DFT results

We ran DFT (r2SCAN) on NaMoSbO5 (100) [P2_1/c, no. 14] (top layer Sb, then O) and found that its out-of-plane displacement of outer antimony atoms (positive away from the slab centre) is -0.10 Å.
When Mg_In in In2MoO6 [P4_2/mnm, no. 136] is calculated with r2SCAN with HSE06 band edges (remark: further charges may be stable), the number of unpaired electrons in the 0 charge state is 1 and the number of unpaired electrons in the -1 charge state is 0.00.